r2SCAN predicts that wurtzite Zn0.67Mg0.33O doped with Y (8.33% of cation sites), charge-compensated by cation vacancies (4.17% of cation sites) (stress-free, one Zn26Mg16Y4O48 SQS, homogeneous ferroelectric reversal along the path through the layered-hexagonal nonpolar reference) (remark: not checked against measurements; includes an atom's hop to another site) has a ferroelectric switching barrier of 54.4 meV per formula unit and an energy offset of the reversed-polarization state from the starting state, without dopant migration of 1.1 meV per formula unit.
PBEsol predicts that polar orthorhombic (Pca21) ZrO2 with Sc on 3.12% of the cation sites and Ta on 3.12% of the cation sites (stress-free, one quasi-random Zr30ScTaO64 cell, uniform polarization reversal with oxygen crossing the cation planes, through Pbcm) (remark: not checked against measurements) has a ferroelectric switching barrier of 135.2 meV per formula unit, an energy offset of the reversed-polarization state from the starting state, without dopant migration of -0.2 meV per formula unit and a spontaneous polarization P_s (half the switched charge along c) of 66.6 μC/cm².
PBEsol gives La-substituted wurtzite Al0.67Sc0.33N (16.7% cation-site substitution) ((0001) thin film, -2% epitaxial strain, one Al24Sc16La8N48 SQS supercell, lowest unconstrained path found for ferroelectric switching of 48 f.u.) (remark: not checked against measurements) a ferroelectric switching barrier of 36.0 meV per formula unit.
r2SCAN+rVV10 predicts that wurtzite Al0.75Sc0.25N with La on 16.7% of the cation sites ((0001) film at -2% biaxial strain, one quasi-random Al28Sc12La8N48 cell, uniform polarization reversal through the layered hexagonal structure) (remark: not checked against measurements) has a ferroelectric switching barrier of 389.6 meV per formula unit, an energy offset of the reversed-polarization state from the starting state, without dopant migration of -7.4 meV per formula unit and a spontaneous polarization P_s (half the switched charge along c) of 114.8 μC/cm².
r2SCAN predicts that the polar Pca2₁ phase of ZrO2 with 6.25 cat.% Y and compensating vacancies on 1.56% of O sites ((001) thin film, in-plane biaxial strain +2%, one Zr30Y2O63 quasirandom supercell, homogeneous ferroelectric switching with the path passing through the tetragonal polymorph) (remark: not checked against measurements; the tetragonal structure is no minimum here, so the path may pass by others) has a ferroelectric switching barrier of 31.9 meV per formula unit, an energy offset of the reversed-polarization state from the starting state, without dopant migration of 12.3 meV per formula unit and a spontaneous polarization P_s (half the switched charge along c) of 38.2 μC/cm².
r2SCAN gives polar orthorhombic (Pca21) ZrO2 with Al on 6.25% of the cation sites, Ce on 3.12% of the cation sites and compensating vacancies on 1.56% of the O sites (stress-free, one quasi-random Zr29Al2CeO63 cell, lowest unconstrained path found for polarization reversal in 32 formula units) (remark: not checked against measurements) a ferroelectric switching barrier of 14.9 meV per formula unit.
r2SCAN gives the polar Pca2₁ phase of Hf0.5Zr0.5O2 with 6.25 cat.% Gd and compensating vacancies on 1.56% of O sites (uniform cation-plane-crossing switching path through Pbcm (oxygen crosses), (111) film, ε_biax = +2%, one quasirandom Hf15Zr15Gd2O63 cell) (remark: not checked against measurements) a ferroelectric switching barrier of 165.7 meV per formula unit, an energy offset of the reversed-polarization state from the starting state, without dopant migration of -2.1 meV per formula unit and a spontaneous polarization P_s (half the switched charge along c) of 71.4 μC/cm².
r2SCAN+rVV10 predicts that Pca2₁ Hf0.5Zr0.5O2 ((001) thin film, -3% epitaxial strain, one Hf16Zr16O64 SQS supercell, lowest unconstrained path found for ferroelectric switching of 32 f.u.) (remark: not checked against measurements; the path passes a structure below both polar states) has a ferroelectric switching barrier of 26.4 meV per formula unit.
r2SCAN gives wurtzite GaN with Sc on 33.3% of the cation sites ((0001) film at -2% biaxial strain, one quasi-random Ga32Sc16N48 cell, lowest unconstrained path found for polarization reversal in 48 formula units) (remark: not checked against measurements) a ferroelectric switching barrier of 87.2 meV per formula unit.
r2SCAN+rVV10 gives wurtzite AlN with Zn on 8.33% of the cation sites and Si on 8.33% of the cation sites ((0001) film at -3% biaxial strain, one quasi-random Al40Zn4Si4N48 cell, uniform polarization reversal through the layered hexagonal structure) (remark: not checked against measurements) a ferroelectric switching barrier of 691.0 meV per formula unit, an energy offset of the reversed-polarization state from the starting state, without dopant migration of 0.9 meV per formula unit and a spontaneous polarization P_s (half the switched charge along c) of 151.2 μC/cm².
HSE06 on r2SCAN+rVV10 geometries predicts that wurtzite Ga0.75Sc0.25N with Gd on 2.08% of the cation sites (stress-free, one quasi-random Ga35Sc12GdN48 cell, lowest unconstrained path found for polarization reversal in 48 formula units) (remark: not checked against measurements) has a ferroelectric switching barrier of 86.7 meV per formula unit.
HSE06 on r2SCAN+rVV10 geometries gives Sr-substituted wurtzite ZnO (33.3% cation-site substitution) (0 GPa, one Zn32Sr16O48 quasirandom supercell, lowest of the unconstrained ferroelectric switching paths found, 48 formula units) (remark: not checked against measurements; the path passes a structure below both polar states) a ferroelectric switching barrier of 3.6 meV per formula unit.